Relaxed structures from a DFT study of N on C's site at the Si core of the Frank partial of vacancy type in SiC (P63mc)

They can include metastable forms and reference structures, such as a clean host or a free molecule. Learned potentials proposed many of the starting structures, and made any amorphous part.

The defect in the perfect supercell (C383NSi384, net moment 1 μB), relaxed in r2SCAN:
768
Lattice="15.992 -20.1532 0 15.992 20.1532 0 0 0 12.3107" pbc="T T T"
N 15.992 -18.269 0
Si 17.794 -17.627 0.002
C 17.756 -15.753 0.002
Si 15.991 -15.105 0.002
C 10.662 -13.228 0
C 15.992 -13.226 0
C 21.322 -13.228 0.001
Si 14.214 -12.594 0
Si 19.546 -12.597 0
C 8.885 -10.702 -0.001
C 14.216 -10.702 -0.001
C 19.546 -10.703 -0.001
Si 10.662 -10.078 0
Si 15.992 -10.077 -0.001
Si 21.323 -10.078 0
C 10.662 -8.19 0
C 15.992 -8.189 0
C 21.323 -8.189 0
Si 7.107 -7.558 0
Si 12.438 -7.559 0
Si 17.769 -7.558 0
Si 23.1 -7.558 0
C 7.106 -5.663 0.001
C 12.438 -5.664 0.001
C 17.769 -5.663 0.001
C 23.099 -5.663 0.001
Si 5.33 -5.04 0.001
Si 10.661 -5.04 0.001
Si 15.992 -5.039 0.001
Si 21.323 -5.039 0
Si 26.653 -5.04 0
C 5.33 -3.15 0.001
C 10.661 -3.151 0
C 15.992 -3.151 0
C 21.323 -3.151 0
C 26.654 -3.15 0
Si 3.555 -2.52 0
Si 8.884 -2.52 0
Si 14.215 -2.52 0
Si 19.546 -2.52 0
Si 24.876 -2.519 0
C 3.553 -0.624 -0.001
C 8.884 -0.625 0
C 14.215 -0.625 0
C 19.547 -0.625 -0.001
C 24.879 -0.624 -0.001
Si 5.334 -0.002 0
Si 10.662 -0.001 0
Si 15.992 -0.001 -0.001
Si 21.324 -0.001 -0.001
Si 26.656 0 -0.001
C 5.328 1.886 0
C 10.66 1.887 0
C 15.992 1.887 0
C 21.324 1.888 0
C 26.655 1.888 -0.001
Si 7.107 2.517 0.001
Si 12.438 2.518 0
Si 17.769 2.518 0
Si 23.101 2.518 -0.001
Si 28.426 2.516 -0.001
C 7.104 4.412 0.001
C 12.437 4.413 0.001
C 17.769 4.413 0
C 23.1 4.413 0.001
C 28.429 4.41 0.001
Si 5.329 5.038 0.001
Si 10.661 5.037 0.001
Si 15.992 5.037 0.001
Si 21.322 5.037 0
Si 26.65 5.037 0.001
C 10.661 6.926 0
C 15.992 6.926 0
C 21.323 6.926 0
Si 8.885 7.557 0
Si 14.215 7.556 0
Si 19.546 7.557 0
Si 24.876 7.557 0
C 8.885 9.452 0
C 14.216 9.452 0
C 19.546 9.452 0
Si 10.662 10.075 0
Si 15.992 10.075 0
Si 21.323 10.075 0
C 10.662 11.964 0
C 15.992 11.964 0
C 21.322 11.965 0
Si 12.438 12.595 0
Si 17.769 12.595 0
C 12.439 14.491 0.001
C 17.768 14.491 0.001
Si 15.992 15.11 0.001
C 15.992 17.003 0
Si 14.218 17.633 0
C 15.109 -15.751 1.531
Si 13.323 -15.116 1.538
Si 18.657 -15.117 1.544
C 13.329 -13.231 1.538
C 18.655 -13.231 1.538
Si 11.549 -12.596 1.539
Si 16.881 -12.594 1.54
C 11.551 -10.703 1.538
C 16.881 -10.702 1.538
C 22.212 -10.702 1.538
Si 7.996 -10.078 1.538
Si 13.326 -10.077 1.538
Si 18.658 -10.077 1.538
C 7.996 -8.189 1.539
C 13.327 -8.19 1.539
C 18.657 -8.19 1.539
C 23.988 -8.189 1.539
Si 9.773 -7.558 1.539
Si 15.103 -7.558 1.539
Si 20.434 -7.558 1.539
Si 25.765 -7.558 1.539
C 9.772 -5.664 1.539
C 15.103 -5.663 1.539
C 20.434 -5.664 1.539
C 25.765 -5.663 1.539
Si 7.996 -5.04 1.54
Si 13.326 -5.039 1.539
Si 18.657 -5.039 1.539
Si 23.988 -5.04 1.539
C 7.995 -3.151 1.539
C 13.326 -3.151 1.539
C 18.658 -3.151 1.539
C 23.989 -3.151 1.538
C 2.663 -3.146 1.538
C 29.32 -3.147 1.538
Si 6.219 -2.52 1.539
Si 11.55 -2.52 1.539
Si 16.881 -2.52 1.539
Si 22.212 -2.519 1.539
Si 27.541 -2.52 1.538
C 0.885 -0.61 1.531
C 6.218 -0.625 1.538
C 11.55 -0.625 1.538
C 16.881 -0.625 1.538
C 22.213 -0.625 1.538
C 27.545 -0.625 1.537
Si 2.669 -0.003 1.54
Si 7.996 -0.001 1.538
Si 13.327 -0.001 1.539
Si 18.658 -0.001 1.538
Si 23.989 -0.001 1.538
Si 29.316 -0.004 1.54
C 2.649 1.885 1.533
C 7.994 1.887 1.539
C 13.326 1.887 1.539
C 18.658 1.887 1.539
C 23.99 1.888 1.538
C 29.334 1.884 1.527
Si 4.44 2.521 1.534
Si 9.772 2.518 1.539
Si 15.104 2.518 1.539
Si 20.435 2.518 1.539
Si 25.764 2.519 1.538
C 4.438 4.412 1.54
C 9.771 4.413 1.54
C 15.103 4.413 1.539
C 20.434 4.413 1.539
C 25.765 4.413 1.54
Si 7.995 5.037 1.54
Si 13.326 5.037 1.54
Si 18.657 5.037 1.539
Si 23.987 5.037 1.539
C 7.996 6.926 1.539
C 13.327 6.926 1.539
C 18.658 6.926 1.539
C 23.988 6.926 1.539
Si 6.22 7.558 1.539
Si 11.55 7.557 1.539
Si 16.881 7.557 1.539
Si 22.211 7.557 1.539
C 11.55 9.452 1.539
C 16.881 9.452 1.538
C 22.212 9.452 1.538
Si 7.997 10.076 1.538
Si 13.327 10.075 1.538
Si 18.657 10.075 1.539
C 13.327 11.964 1.539
C 18.657 11.965 1.539
Si 15.104 12.595 1.539
Si 20.434 12.595 1.539
C 15.103 14.491 1.54
C 20.433 14.491 1.54
Si 13.327 15.114 1.539
Si 18.657 15.114 1.539
Si 16.88 17.633 1.537
Si 15.091 -17.624 1.561
C 15.995 -18.268 3.061
Si 17.772 -17.637 3.082
C 17.768 -15.744 3.08
Si 15.995 -15.116 3.082
C 10.662 -13.227 3.078
C 15.992 -13.231 3.076
C 21.322 -13.227 3.078
Si 14.215 -12.597 3.078
Si 19.546 -12.597 3.078
C 8.885 -10.702 3.077
C 14.216 -10.703 3.077
C 19.546 -10.703 3.076
Si 10.662 -10.078 3.077
Si 15.992 -10.077 3.078
Si 21.323 -10.078 3.077
C 10.661 -8.189 3.078
C 15.992 -8.19 3.078
C 21.323 -8.189 3.078
Si 7.108 -7.558 3.078
Si 12.438 -7.558 3.078
Si 17.769 -7.558 3.078
Si 23.1 -7.558 3.078
C 7.107 -5.663 3.078
C 12.438 -5.663 3.078
C 17.769 -5.664 3.078
C 23.1 -5.663 3.078
Si 5.33 -5.04 3.079
Si 10.661 -5.04 3.078
Si 15.992 -5.039 3.078
Si 21.323 -5.039 3.078
Si 26.653 -5.04 3.078
C 5.33 -3.151 3.078
C 10.661 -3.151 3.078
C 15.992 -3.151 3.078
C 21.323 -3.151 3.078
C 26.654 -3.151 3.077
Si 3.554 -2.52 3.078
Si 8.884 -2.52 3.078
Si 14.215 -2.52 3.078
Si 19.546 -2.52 3.078
Si 24.877 -2.52 3.077
C 3.553 -0.624 3.076
C 8.884 -0.625 3.077
C 14.215 -0.625 3.077
C 19.547 -0.625 3.077
C 24.879 -0.625 3.076
C 30.209 -0.624 3.076
Si 0.001 -0.004 3.081
Si 5.331 -0.002 3.076
Si 10.661 -0.001 3.078
Si 15.992 -0.001 3.077
Si 21.324 -0.001 3.077
Si 26.655 -0.002 3.077
C 5.324 1.888 3.075
C 10.66 1.887 3.078
C 15.992 1.887 3.078
C 21.324 1.888 3.077
C 26.66 1.888 3.073
Si 7.106 2.519 3.077
Si 12.438 2.518 3.078
Si 17.769 2.518 3.078
Si 23.101 2.518 3.077
Si 28.438 2.52 3.078
C 7.105 4.413 3.078
C 12.437 4.413 3.078
C 17.769 4.413 3.078
C 23.1 4.413 3.078
C 28.432 4.412 3.077
Si 5.33 5.038 3.079
Si 10.66 5.037 3.078
Si 15.992 5.037 3.078
Si 21.323 5.037 3.078
Si 26.652 5.038 3.078
C 10.661 6.926 3.078
C 15.992 6.926 3.078
C 21.323 6.926 3.078
Si 8.885 7.557 3.078
Si 14.215 7.557 3.078
Si 19.546 7.557 3.078
Si 24.876 7.557 3.078
C 8.885 9.451 3.077
C 14.215 9.452 3.077
C 19.546 9.452 3.077
Si 10.662 10.075 3.077
Si 15.993 10.075 3.077
Si 21.323 10.075 3.077
C 10.662 11.964 3.078
C 15.992 11.964 3.078
C 21.323 11.964 3.078
Si 12.439 12.595 3.078
Si 17.769 12.595 3.078
C 12.438 14.491 3.078
C 17.768 14.491 3.078
Si 15.992 15.114 3.078
C 15.992 17.006 3.076
Si 14.215 17.633 3.079
Si 15.099 -17.632 4.613
C 15.104 -15.741 4.617
Si 13.327 -15.115 4.617
Si 18.659 -15.115 4.62
C 13.327 -13.228 4.617
C 18.657 -13.228 4.617
Si 11.549 -12.596 4.617
Si 16.881 -12.596 4.617
C 11.55 -10.702 4.616
C 16.88 -10.703 4.616
C 22.211 -10.702 4.616
Si 7.996 -10.078 4.616
Si 13.327 -10.077 4.616
Si 18.657 -10.078 4.616
C 7.996 -8.189 4.617
C 13.327 -8.19 4.616
C 18.657 -8.19 4.616
C 23.988 -8.189 4.617
Si 9.773 -7.558 4.617
Si 15.103 -7.558 4.617
Si 20.434 -7.558 4.617
Si 25.765 -7.558 4.617
C 9.772 -5.663 4.617
C 15.103 -5.664 4.617
C 20.434 -5.664 4.617
C 25.765 -5.663 4.617
Si 7.996 -5.04 4.617
Si 13.326 -5.039 4.617
Si 18.657 -5.04 4.617
Si 23.988 -5.04 4.617
C 7.995 -3.151 4.617
C 13.326 -3.151 4.617
C 18.658 -3.151 4.617
C 23.989 -3.151 4.616
C 29.319 -3.15 4.616
C 2.665 -3.15 4.617
Si 6.219 -2.52 4.617
Si 11.55 -2.52 4.617
Si 16.881 -2.52 4.617
Si 22.212 -2.52 4.616
Si 27.542 -2.52 4.616
C 0.889 -0.624 4.615
C 6.217 -0.625 4.615
C 11.55 -0.625 4.616
C 16.881 -0.625 4.616
C 22.213 -0.625 4.616
C 27.543 -0.626 4.615
Si 2.665 0 4.615
Si 7.995 -0.001 4.616
Si 13.327 -0.001 4.616
Si 18.658 -0.001 4.616
Si 23.989 -0.001 4.615
Si 29.318 -0.002 4.618
C 2.664 1.888 4.617
C 7.993 1.888 4.616
C 13.326 1.887 4.617
C 18.658 1.887 4.616
C 23.991 1.887 4.615
C 29.321 1.886 4.615
Si 4.442 2.52 4.618
Si 9.772 2.518 4.616
Si 15.103 2.518 4.617
Si 20.435 2.518 4.616
Si 25.767 2.519 4.616
C 4.441 4.413 4.618
C 9.771 4.413 4.617
C 15.103 4.413 4.617
C 20.435 4.413 4.617
C 25.767 4.413 4.617
Si 7.995 5.037 4.617
Si 13.326 5.037 4.617
Si 18.657 5.037 4.617
Si 23.988 5.037 4.617
C 7.995 6.926 4.617
C 13.327 6.926 4.617
C 18.658 6.926 4.617
C 23.989 6.926 4.616
Si 6.22 7.557 4.617
Si 11.55 7.557 4.617
Si 16.881 7.557 4.617
Si 22.211 7.557 4.617
C 11.55 9.452 4.616
C 16.881 9.452 4.616
C 22.212 9.451 4.616
Si 7.996 10.075 4.616
Si 13.327 10.075 4.616
Si 18.657 10.075 4.616
C 13.327 11.965 4.616
C 18.657 11.964 4.616
Si 15.104 12.595 4.616
Si 20.434 12.595 4.617
C 15.104 14.491 4.617
C 20.434 14.49 4.617
Si 13.327 15.113 4.617
Si 18.658 15.113 4.618
Si 16.881 17.633 4.617
C 15.993 -18.266 6.155
Si 17.77 -17.633 6.156
C 17.768 -15.74 6.157
Si 15.993 -15.115 6.157
C 10.662 -13.228 6.155
C 15.991 -13.227 6.156
C 21.322 -13.227 6.156
Si 14.214 -12.595 6.155
Si 19.546 -12.596 6.156
C 8.885 -10.702 6.155
C 14.215 -10.702 6.155
C 19.546 -10.702 6.155
Si 10.662 -10.077 6.155
Si 15.992 -10.078 6.155
Si 21.323 -10.078 6.155
C 10.661 -8.189 6.155
C 15.992 -8.19 6.155
C 21.323 -8.189 6.155
Si 7.108 -7.558 6.155
Si 12.438 -7.558 6.155
Si 17.769 -7.558 6.155
Si 23.1 -7.558 6.155
C 7.107 -5.663 6.156
C 12.438 -5.664 6.156
C 17.769 -5.664 6.156
C 23.1 -5.663 6.156
Si 5.33 -5.04 6.156
Si 10.661 -5.04 6.156
Si 15.992 -5.039 6.156
Si 21.323 -5.04 6.156
Si 26.653 -5.04 6.156
C 5.33 -3.15 6.156
C 10.661 -3.151 6.156
C 15.992 -3.151 6.155
C 21.323 -3.151 6.155
C 26.654 -3.151 6.155
Si 3.554 -2.519 6.155
Si 8.884 -2.52 6.156
Si 14.215 -2.52 6.155
Si 19.546 -2.52 6.155
Si 24.877 -2.52 6.155
C 3.553 -0.624 6.154
C 8.883 -0.625 6.155
C 14.215 -0.625 6.155
C 19.547 -0.625 6.155
C 24.879 -0.625 6.154
C 30.209 -0.626 6.154
Si -0.001 -0.002 6.154
Si 5.331 -0.001 6.155
Si 10.661 -0.001 6.155
Si 15.992 -0.001 6.155
Si 21.324 -0.001 6.155
Si 26.655 -0.001 6.154
C 5.329 1.887 6.156
C 10.66 1.888 6.156
C 15.992 1.887 6.155
C 21.325 1.888 6.155
C 26.656 1.888 6.155
Si 7.107 2.518 6.156
Si 12.437 2.518 6.156
Si 17.769 2.518 6.155
Si 23.102 2.518 6.155
Si 28.431 2.516 6.155
C 7.106 4.413 6.156
C 12.437 4.413 6.156
C 17.769 4.413 6.156
C 23.101 4.413 6.156
C 28.432 4.412 6.156
Si 5.331 5.038 6.156
Si 10.66 5.037 6.156
Si 15.992 5.037 6.156
Si 21.323 5.037 6.156
Si 26.654 5.037 6.156
C 10.661 6.926 6.156
C 15.992 6.926 6.155
C 21.323 6.926 6.155
Si 8.884 7.557 6.156
Si 14.215 7.557 6.155
Si 19.546 7.557 6.155
Si 24.876 7.557 6.155
C 8.885 9.451 6.155
C 14.215 9.452 6.155
C 19.546 9.452 6.155
Si 10.662 10.075 6.155
Si 15.992 10.075 6.155
Si 21.323 10.075 6.155
C 10.662 11.964 6.155
C 15.992 11.964 6.155
C 21.323 11.964 6.155
Si 12.438 12.595 6.155
Si 17.769 12.595 6.155
C 12.439 14.49 6.156
C 17.769 14.49 6.156
Si 15.992 15.112 6.156
C 15.992 17.002 6.155
Si 14.216 17.633 6.155
Si 15.1 -17.631 7.698
C 15.104 -15.741 7.697
Si 13.327 -15.115 7.695
Si 18.659 -15.115 7.694
C 13.327 -13.228 7.694
C 18.657 -13.228 7.695
Si 11.549 -12.595 7.694
Si 16.881 -12.596 7.695
C 11.55 -10.702 7.694
C 16.88 -10.703 7.694
C 22.211 -10.702 7.694
Si 7.996 -10.078 7.694
Si 13.326 -10.078 7.694
Si 18.657 -10.078 7.694
C 7.996 -8.189 7.694
C 13.327 -8.19 7.694
C 18.657 -8.19 7.694
C 23.988 -8.189 7.694
Si 9.773 -7.558 7.694
Si 15.103 -7.558 7.694
Si 20.434 -7.558 7.694
Si 25.765 -7.558 7.694
C 9.772 -5.663 7.695
C 15.103 -5.663 7.695
C 20.434 -5.664 7.695
C 25.765 -5.663 7.695
Si 7.996 -5.04 7.695
Si 13.326 -5.039 7.695
Si 18.657 -5.039 7.695
Si 23.988 -5.04 7.695
C 7.995 -3.151 7.695
C 13.326 -3.151 7.694
C 18.658 -3.151 7.694
C 23.989 -3.151 7.694
C 29.319 -3.15 7.694
C 2.665 -3.15 7.694
Si 6.219 -2.52 7.695
Si 11.55 -2.52 7.694
Si 16.881 -2.52 7.694
Si 22.212 -2.519 7.694
Si 27.542 -2.52 7.694
C 0.888 -0.624 7.693
C 6.218 -0.625 7.694
C 11.55 -0.625 7.694
C 16.881 -0.625 7.694
C 22.213 -0.625 7.693
C 27.543 -0.626 7.694
Si 2.665 0 7.695
Si 7.995 -0.001 7.694
Si 13.327 -0.001 7.694
Si 18.658 -0.001 7.694
Si 23.989 -0.001 7.694
Si 29.317 -0.002 7.691
C 2.664 1.887 7.695
C 7.993 1.888 7.696
C 13.326 1.887 7.694
C 18.658 1.887 7.694
C 23.991 1.888 7.694
C 29.321 1.886 7.695
Si 4.441 2.52 7.694
Si 9.771 2.518 7.695
Si 15.104 2.518 7.694
Si 20.435 2.518 7.694
Si 25.767 2.519 7.694
C 4.441 4.413 7.695
C 9.771 4.413 7.695
C 15.103 4.413 7.695
C 20.435 4.413 7.695
C 25.767 4.413 7.695
Si 7.995 5.037 7.695
Si 13.326 5.037 7.695
Si 18.657 5.037 7.694
Si 23.988 5.037 7.695
C 7.995 6.925 7.695
C 13.326 6.926 7.694
C 18.658 6.926 7.694
C 23.989 6.926 7.694
Si 6.219 7.558 7.695
Si 11.55 7.557 7.694
Si 16.881 7.557 7.694
Si 22.211 7.557 7.694
C 11.55 9.452 7.694
C 16.881 9.452 7.694
C 22.212 9.451 7.694
Si 7.997 10.076 7.694
Si 13.327 10.075 7.694
Si 18.657 10.075 7.694
C 13.327 11.965 7.694
C 18.657 11.964 7.694
Si 15.104 12.595 7.695
Si 20.434 12.595 7.694
C 15.104 14.491 7.695
C 20.434 14.49 7.695
Si 13.327 15.113 7.695
Si 18.658 15.113 7.694
Si 16.881 17.633 7.693
C 15.995 -18.268 9.249
Si 17.771 -17.637 9.229
C 17.768 -15.744 9.234
Si 15.995 -15.116 9.232
C 10.662 -13.227 9.233
C 15.992 -13.231 9.236
C 21.322 -13.227 9.234
Si 14.215 -12.597 9.233
Si 19.546 -12.597 9.233
C 8.885 -10.702 9.233
C 14.216 -10.703 9.233
C 19.546 -10.703 9.233
Si 10.662 -10.078 9.232
Si 15.992 -10.077 9.232
Si 21.323 -10.078 9.233
C 10.661 -8.189 9.233
C 15.992 -8.19 9.233
C 21.323 -8.189 9.233
Si 7.108 -7.558 9.233
Si 12.438 -7.558 9.233
Si 17.769 -7.558 9.233
Si 23.1 -7.558 9.233
C 7.107 -5.663 9.234
C 12.438 -5.664 9.234
C 17.769 -5.664 9.234
C 23.1 -5.663 9.233
Si 5.33 -5.04 9.233
Si 10.661 -5.04 9.234
Si 15.992 -5.039 9.233
Si 21.323 -5.039 9.233
Si 26.653 -5.04 9.234
C 5.33 -3.151 9.234
C 10.661 -3.151 9.233
C 15.992 -3.151 9.233
C 21.323 -3.151 9.233
C 26.654 -3.151 9.233
Si 3.554 -2.52 9.232
Si 8.884 -2.52 9.233
Si 14.215 -2.52 9.233
Si 19.546 -2.52 9.233
Si 24.877 -2.52 9.233
C 3.553 -0.625 9.233
C 8.884 -0.625 9.233
C 14.215 -0.625 9.233
C 19.547 -0.625 9.232
C 24.879 -0.625 9.233
C 30.209 -0.624 9.232
Si 0.001 -0.004 9.228
Si 5.331 -0.002 9.233
Si 10.661 -0.001 9.233
Si 15.992 -0.001 9.233
Si 21.324 -0.001 9.232
Si 26.655 -0.002 9.231
C 5.323 1.888 9.237
C 10.66 1.887 9.233
C 15.992 1.887 9.233
C 21.324 1.888 9.233
C 26.66 1.888 9.236
Si 7.105 2.519 9.235
Si 12.438 2.518 9.233
Si 17.769 2.518 9.233
Si 23.101 2.518 9.232
Si 28.437 2.52 9.232
C 7.105 4.413 9.235
C 12.437 4.413 9.234
C 17.769 4.413 9.233
C 23.1 4.413 9.233
C 28.432 4.412 9.236
Si 5.33 5.038 9.234
Si 10.66 5.037 9.234
Si 15.992 5.037 9.233
Si 21.323 5.037 9.233
Si 26.652 5.038 9.234
C 10.661 6.926 9.233
C 15.992 6.926 9.233
C 21.323 6.926 9.233
Si 8.885 7.557 9.233
Si 14.215 7.557 9.233
Si 19.546 7.557 9.233
Si 24.876 7.557 9.233
C 8.885 9.451 9.233
C 14.215 9.452 9.233
C 19.546 9.452 9.233
Si 10.662 10.075 9.233
Si 15.993 10.075 9.233
Si 21.323 10.075 9.233
C 10.662 11.964 9.233
C 15.992 11.964 9.233
C 21.323 11.964 9.233
Si 12.439 12.595 9.233
Si 17.769 12.595 9.233
C 12.438 14.491 9.234
C 17.768 14.491 9.234
Si 15.992 15.114 9.234
C 15.992 17.006 9.235
Si 14.215 17.633 9.232
Si 15.089 -17.626 10.749
C 15.109 -15.753 10.783
Si 13.323 -15.117 10.774
Si 18.657 -15.117 10.77
C 13.329 -13.231 10.773
C 18.655 -13.231 10.774
Si 11.55 -12.597 10.772
Si 16.881 -12.594 10.771
C 11.551 -10.703 10.771
C 16.881 -10.702 10.771
C 22.211 -10.702 10.771
Si 7.996 -10.078 10.771
Si 13.327 -10.077 10.771
Si 18.658 -10.077 10.771
C 7.996 -8.189 10.772
C 13.327 -8.19 10.772
C 18.657 -8.189 10.772
C 23.988 -8.189 10.772
Si 9.773 -7.558 10.772
Si 15.103 -7.558 10.772
Si 20.434 -7.558 10.772
Si 25.765 -7.558 10.772
C 9.772 -5.663 10.773
C 15.103 -5.663 10.772
C 20.434 -5.663 10.772
C 25.765 -5.663 10.773
Si 7.996 -5.04 10.772
Si 13.326 -5.039 10.772
Si 18.657 -5.039 10.772
Si 23.988 -5.04 10.772
C 7.995 -3.151 10.772
C 13.326 -3.151 10.772
C 18.658 -3.151 10.772
C 23.989 -3.151 10.772
C 2.664 -3.147 10.773
C 29.321 -3.146 10.773
Si 6.219 -2.52 10.772
Si 11.55 -2.52 10.772
Si 16.881 -2.519 10.772
Si 22.211 -2.52 10.772
Si 27.541 -2.52 10.772
C 0.885 -0.611 10.776
C 6.218 -0.625 10.771
C 11.55 -0.625 10.771
C 16.881 -0.625 10.771
C 22.213 -0.625 10.771
C 27.545 -0.625 10.771
Si 2.668 -0.004 10.769
Si 7.996 -0.001 10.772
Si 13.327 -0.001 10.771
Si 18.658 -0.001 10.771
Si 23.989 -0.001 10.771
Si 29.316 -0.003 10.769
C 2.648 1.885 10.778
C 7.994 1.887 10.772
C 13.326 1.887 10.772
C 18.658 1.887 10.771
C 23.99 1.887 10.771
C 29.333 1.884 10.782
Si 4.439 2.521 10.778
Si 9.772 2.518 10.772
Si 15.104 2.518 10.772
Si 20.435 2.518 10.771
Si 25.765 2.52 10.772
C 4.438 4.413 10.774
C 9.771 4.413 10.773
C 15.103 4.413 10.772
C 20.434 4.413 10.772
C 25.765 4.413 10.773
Si 7.995 5.037 10.773
Si 13.326 5.037 10.772
Si 18.657 5.037 10.772
Si 23.987 5.037 10.772
C 7.995 6.926 10.773
C 13.327 6.926 10.772
C 18.658 6.926 10.772
C 23.988 6.926 10.772
Si 6.22 7.558 10.772
Si 11.55 7.557 10.772
Si 16.881 7.557 10.772
Si 22.211 7.557 10.772
C 11.55 9.452 10.771
C 16.881 9.452 10.771
C 22.211 9.452 10.772
Si 7.997 10.075 10.772
Si 13.327 10.075 10.772
Si 18.657 10.075 10.771
C 13.327 11.965 10.772
C 18.657 11.965 10.772
Si 15.104 12.595 10.772
Si 20.434 12.595 10.772
C 15.104 14.491 10.773
C 20.433 14.491 10.772
Si 13.327 15.114 10.773
Si 18.657 15.114 10.773
Si 16.88 17.633 10.773
C 30.216 -0.61 12.309
Si 15.994 20.124 12.308
